First-principles data

## Si(110) with a single hydrogen atom chemisorbed on each first-layer silicon atom, etch step (*Si)(*SiH)2SiF + HF(g) → (*SiH)2SiF2 + *SiH (HF breaking the Si-Si back bond), periodic slab with a lateral area of 1.25 nm²
transition-state theory on HSE06-D3(BJ)//r2SCAN+rVV10 results
remark: r2SCAN+rVV10 missed its lab check on barriers
common logarithm of the rate in s⁻¹ per empty site for crossing the barrier from the gas at 1 Torr and 25 °C: -23.5
common logarithm of the rate in s⁻¹ per empty site for crossing the barrier from the gas at 1 Torr and 250 °C: -12.0
common logarithm of the rate in s⁻¹ per empty site for crossing the barrier from the gas at 1 Torr and 600 °C: -5.8
log10 of the rate constant in s⁻¹ for reaction from the adsorbed state at 25 °C: -18.4
log10 of the rate constant in s⁻¹ for reaction from the adsorbed state at 250 °C: -5.3